Simulation summary

[HSE06] wurtzite GaN [P63mc], Fe on Ga's site next to interstitial F, charge -1, spin 5/2, about Cs symmetry, nucleus: Ga with 4 N at 1.90 to 1.96 Å, 3.2 Å from the atom with the most spin, mean of 2 alike (remark: the isotropic part lacks core polarization): smallest-magnitude principal value of the ⁶⁹Ga hyperfine tensor = 2.98 MHz, gallium-69 hyperfine parameter along the principal axis of second-strongest coupling = 3.91 MHz, largest-magnitude principal value of the ⁶⁹Ga hyperfine tensor = 5.73 MHz
[LC-ωPBE-D3(BJ)/SMD//B3LYP-D4] the aqueous cleavage of the Ge-O bond of GeF3-OSi(OH)3 (a cluster model of a silicate of Ge) by HF with H3O⁺, 3 further explicit waters, etchant at 1 mol/L, its parts already together, associative path (remark: this method missed its lab check; in ωB97M-V/SMD it lies below a neighboring minimum, so is no barrier from that side): free energy of the H-transfer transition state TS4 relative to the isolated reactants at 25 °C = -11.4 kJ mol⁻¹
[harmonic transition-state theory on r2SCAN+rVV10//rev-vdW-DF2] the reaction TiCp2* + H* → Ti(Cp)* + CpH* on Si-terminated C49-TiSi2(021) (axes a < c < b) (remark: the same calculation in rev-vdW-DF2 missed its lab check on barriers; the surface itself rearranges; the saddle is only one stage's, and another may be higher; DFT didn't follow the whole path): log10 k_fwd (s⁻¹ per site, unit coverages) at 200 °C = 1.7, log10 k_fwd (s⁻¹ per site, unit coverages) at 300 °C = 3.6, log10 k_fwd (s⁻¹ per site, unit coverages) at 400 °C = 4.9
[rev-vdW-DF2//r2SCAN+rVV10] RuAl(110) surface carrying 12.0 adsorbed oxygen atoms per nm², with no adsorbates beforehand, removal of one surface atom as RuO4(g), 1.00 nm² cell (remark: not checked against measurements; a rebuilt layer, which a real surface needn't reach; an upper bound; r2SCAN+rVV10's magnetism here may be an artefact): ΔE_removal at the most favorable site found, with any ligands drawn from the surface = 19.03 eV
[HSE06] GaAs (gallium arsenide), V(Ga)-Si(Ga) complex, charge 0, spin 1, about C1 symmetry, nucleus: As with 1 Si at 2.36 Å and 2 Ga at 2.46 to 2.48 Å, 3.9 Å from the atom with the most spin (remark: the ground state is unsure; rough, as it's sensitive to the k-mesh; the isotropic part lacks core polarization; in a test radical the isotropic part was over 25% off the all-electron value): ⁷⁵As A-tensor principal value closest to zero = 48.9 MHz, ⁷⁵As principal hyperfine coupling constant of intermediate magnitude = 49.4 MHz, largest-magnitude principal value of the ⁷⁵As hyperfine tensor = 73.8 MHz
[HSE06] an adatom of Si on free-standing monolayer phosphorene (remark: not checked against measurements): formation energy when neutral (from diamond-structure Si) = 1.85 eV
[r2SCAN] baddeleyite-type HfO2, Cu(i)-Al(Hf) complex, charge +2: Bader charge of one O atom 3.7 Å from the defect center = -1.36 e, Bader charge of one Hf atom 3.9 Å from the defect center = 2.62 e, Bader charge of one Hf atom 4.3 Å from the defect center = 2.67 e, Bader charge of one O atom 5.5 Å from the defect center = -1.34 e
[r2SCAN+rVV10] single Zr atom adsorbed on clean ZrN(100) (remark: this method missed its lab check on metal adatoms; the program warned about an electronic state): adatom adsorption energy E_ads (gas-phase atom as zero, negative if bound) = -3.917 eV
[r2SCAN ΔSCF on HSE06 geometries] HfO2/SiO2 gate stack on Si(001), O atom (bonded to 1 Si at 1.66 Å and 2 Hf at 2.14 to 2.44 Å; 1.7 Å from the defect's centre; 0.4 Å into the amorphous HfO2 from the SiO2/HfO2 interface nearest the channel's upper face) at an O vacancy (charge 0; 0.1 Å into the amorphous HfO2 from the SiO2/HfO2 interface nearest the channel's upper face) in a stack (remark: atoms' shifts narrowly missed their lab check; one small model of the interface; includes a wider rearrangement of the stack; atoms move off their sites; a final state kept from drawing electrons into an empty level; includes this model's interface dipole): O 1s core-electron binding energy (CEBE) minus its mean inside the amorphous SiO2 on the channel's top face without the defect = -1.14 eV
[r2SCAN] amorphous mixed oxide of indium, gallium and zinc in the atomic proportions 2:3:1, O atom (bonded to 1 In and 2 Ga; 3.24 Å from the defect) at interstitial H (charge -1; as a hydroxyl; nearest metals Ga at 2.5 Å, In at 2.6 Å, In at 2.7 Å, In at 3.0 Å and In at 3.2 Å) (remark: not checked against measurements; a learned potential made the glass; it may ionize in a larger cell; metals trap two of the electrons, and in HSE06 such forms are almost never as stable as charge +1; without the cell's charged background, about 0.2 eV higher per unit of positive charge; with the core hole its sign may differ): initial-state O 1s core-level binding energy shift relative to the O average in the defect-free film = 0.26 eV, initial-state O 1s core-level shift (CLS) from the same atom's binding energy in the pristine structure = 0.09 eV
[LAK with a full core hole on r2SCAN geometries] amorphous In-Ga oxide (In:Ga = 2:1), O atom (neighbours Ga at 1.98 Å (which has 5 O), In at 2.14 Å (5 O), In at 2.18 Å (6 O), In at 2.27 Å (6 O)), defect-free, quenched sample 8, 1 eV broadening, energy scale calibrated to ZnO's measured peak (remark: such values missed their lab check; a learned potential made the glass): oxygen K-edge XAS onset (0.25 Mb cross-section threshold) = 531.81 eV, centroid energy of the O K-edge absorption spectrum between 528 and 548 eV = 538.58 eV, O K-edge XAS peak position (1st of 3 peaks) = 533.4 eV, energy position of oxygen K-edge XANES peak 2 of 3 = 537.5 eV, oxygen K-edge NEXAFS peak position (3rd peak out of 3) = 540.3 eV
[HSE06 on r2SCAN geometries] amorphous mixed oxide of indium, gallium and zinc in the atomic proportions 3:1:1, O atom (bonded to 3 In and 1 Ga; 3.02 Å from the defect) at an O vacancy holding two H (charge +2; as one H on metal and a hydroxyl; the missing O was bonded to 3 In and 1 Zn; nearest metals In at 2.1 Å, In at 2.2 Å, Zn at 2.7 Å, In at 2.7 Å and Zn at 2.9 Å) (remark: such values missed their lab check; a learned potential made the glass): ¹⁷O NMR quadrupolar coupling parameter C_Q = -1.30 MHz
[r2SCAN] In-Zn-O in the amorphous phase (In:Zn at. ratio 5:1), O atom (bonded to 3 In; 1.79 Å from the defect) at interstitial H (charge +1; as a hydroxyl; nearest metals In at 2.6 Å, In at 2.7 Å, In at 2.8 Å, In at 2.9 Å and In at 3.1 Å) (remark: not checked against measurements; a learned potential made the glass; without the cell's charged background, about 0.2 eV higher per unit of positive charge; with the core hole its sign may differ): initial-state O 1s core-level binding energy shift relative to the O average in the defect-free film = -0.27 eV, initial-state O 1s core-level shift (CLS) from the same atom's binding energy in the pristine structure = 0.26 eV
[BEEF-vdW on rev-vdW-DF2 geometries] bare AlN(10-10), ordered monolayer of the carboxylic acid C8H8O2 (R-COOH → RCOO* + H*, R = benzyl, H* on a surface anion) (remark: this kind of calculation missed its lab check): optimal packing density among 2.59, 3.24 and 4.32 (lowest energy per molecule) = 3.24 molecules/nm²
[PBE0-D3(BJ)/SMD//B3LYP-D4 with no outer waters] the aqueous equilibrium [Fe(C3H4N2)2(H2O)4]³⁺ + C3H4N2 ⇌ [Fe(C3H4N2)3(H2O)3]³⁺ + H2O, ligand, in any protonation state: imidazole (remark: the same calculation in ωB97M-V/SMD missed its lab check; the method's mean absolute error on like measurements is 10.0 log units): log K for binding at 25 °C = 5.7
[r2SCAN ΔSCF on r2SCAN+rVV10 geometries] bare Ge(100), with buckled dimers (p(2×2)), N atom (in C6H18N3Sn; bonded to 2 C and Sn, and to Ge of the surface; one of 2 alike) of the adsorbed product of the step Sn(NMe2)4 → Sn(NMe2)3* + NMe2*, coverage 0.78 per nm² (remark: its lab check passed, but had no case like this; the product may have lower forms): N 1s BE (vs. E_vac of the adsorbate-free surface, one-point calibration to experiment) = 404.03 eV
[r2SCAN+rVV10] clean InSb(110), reaction Ga(CH3)3(g) → Ga(CH3)2* + CH3* (dissociative adsorption; Ga(CH3)2 goes to the Sb atom and CH3 to the In atom) at two bonded surface atoms (bare In and bare Sb), 1.80 nm² cell (remark: this method missed its lab check on barriers): forward reaction barrier from the adsorbed state = 0.27 eV, transition state energy with respect to the isolated reactants = -0.42 eV, reverse activation energy = 0.49 eV, Ea,overall (largest energy increase from any state to a later one) = 0.27 eV
[r2SCAN] diffusion of the Si vacancy along the coincidence interface of tetragonal MoSi2(110) with N-terminated wurtzite AlN(000-1), matched at 4:9 surface cells, rotated by 0.1°, AlN strained by -2.8% and -3.1% (remark: this method missed its lab check; an idealized interface): migration barrier in the easiest direction minus the bulk's, plus the segregation energy = -0.38 eV
[rev-vdW-DF2] CH2CHCH2-precovered (3.0 nm⁻²) Al/Rh-terminated RhAl(110) with AlH3(N(CH3)3) adsorbed, 1.01 nm² cell: Bader net charge Q_ads = 0.48 e, Δφ on adsorption = -1.43 eV, highest adsorbate normal-mode frequency (harmonic approximation) = 3068 cm⁻¹
[transition-state theory with Eckart tunneling on PW6B95-D3(BJ)//ωB97X-D3(BJ)] the gas-phase protolysis SiBr4 + PH3 → PH2SiBr3 + HBr (remark: the same calculation in ωB97M-V missed its lab check on rates): log10 of the high-pressure-limit rate constant (cm³ molecule⁻¹ s⁻¹) at 100 °C = -32.8, log10 of the high-pressure-limit rate constant (cm³ molecule⁻¹ s⁻¹) at 200 °C = -28.6, log10 of the high-pressure-limit rate constant (cm³ molecule⁻¹ s⁻¹) at 300 °C = -25.9, log10 of the high-pressure-limit rate constant (cm³ molecule⁻¹ s⁻¹) at 400 °C = -24.0
[HSE06 on r2SCAN geometries] Ga-Zn-O in the amorphous phase (Ga:Zn at. ratio 1:2), Zn atom (bonded to 4 O; 3.87 Å from the defect) at an O vacancy (charge +2; the missing O was bonded to 1 Ga and 2 Zn; nearest metals Zn at 1.8 Å, Ga at 1.9 Å, Zn at 2.2 Å, Ga at 3.1 Å and Zn at 3.4 Å) (remark: such values missed their lab check; a learned potential made the glass; includes a lasting rearrangement of the glass): ⁶⁷Zn NQCC (C_Q) = 20.9 MHz
[transition-state theory on HSE06-D3(BJ)//r2SCAN+rVV10] β-phase Si3N4 (0001) surface functionalized with NH2 at 6.0 groups/nm² and NH at 6.0 groups/nm², etch step (*N)2(*NH)Si(OCH3) + HCl(g) → (*N)2(*NH)SiCl + CH3OH(g) (HCl replacing OCH3), 1.50 nm² cell (remark: r2SCAN+rVV10 missed its lab check on barriers; a higher saddle may lie on the way; the saddle may be that of another motion): log base 10 of the number of barrier crossings per second per open site from the gas at 250 °C and 1 Torr = -10.1, log base 10 of the number of barrier crossings per second per open site from the gas at 600 °C and 1 Torr = -4.6
[rev-vdW-DF2//r2SCAN+rVV10] bulk ScF3 [Pm-3m], etch reaction ScF3(s) + Hacnac(g) → ScF2(acnac)(g) + HF(g) (acnac = 4-iminopent-2-en-2-olate) (remark: only r2SCAN+rVV10 has a lab check's verdict): overall energy of reaction per atom etched = 2.74 eV
[r2SCAN-D4//ωB97X-D3(BJ)] gas-phase reaction of HfF4 with (CH3)3CNH2 to form Hf((CH3)3CNH)F3 by proton transfer and HF elimination (remark: the same calculation in ωB97M-V missed its lab check on transition metals' reaction enthalpies): ΔHr(T = 298 K) = 101.7 kJ mol⁻¹